Task: estimate the rev-vdW-DF2 result for the reaction CH3NCHC(CH2)OH* → CH3NCHC(CH2)O* + H* on Ni/Si-terminated NiSi(010) (axes b < a < c).
Answer: d(O–H) at the transition state for the bond being cleaved 1.29 Å, absolute value of the transition-state imaginary frequency, frozen slab 923 1/cm, net charge on the adsorbate at the saddle point (Bader partitioning) -1.67 e and ZPE correction to the forward barrier -0.18 eV

Task: estimate the rev-vdW-DF2 result for H2O* → OH* + H*, Ru(10-15), 1.2 chd nm⁻² precoverage (1.69 nm² cell, chd: 1,3-cyclohexadiene).
Answer: d(O–H) at the transition state for the bond being cleaved 1.44 Å, absolute value of the transition-state imaginary frequency, frozen slab 1148 1/cm, net charge on the adsorbate at the saddle point (Bader partitioning) -0.37 e and ZPE correction to the forward barrier -0.20 eV

Q: What does rev-vdW-DF2 give for the reaction COOH* → CO2* + H* on Al/Cu-terminated η2-CuAl(001) (axes b < c < a)?
A: The d(O–H) at the transition state for the bond being cleaved is 1.24 Å, the absolute value of the transition-state imaginary frequency, frozen slab is 1269 1/cm, the net charge on the adsorbate at the saddle point (Bader partitioning) is -1.51 e and the ZPE correction to the forward barrier is -0.20 eV.